First-principles data

GGA-PBEsol predicts that half-Heusler HfPtGe in F-43m has a lowest zone-center optical phonon frequency (negative if imaginary) of 171.9 cm-1, an average high-frequency dielectric constant of 16.95, a direction-averaged n(0) of 4.117 and a signed birefringence (nε − nω) of 0.000. PET-OMAD-S (machine-learned potential) predicts that Ga2Al4As3Sb3 in Cm has a lowest zone-center optical phonon frequency (negative if imaginary) of 47.15 cm-1.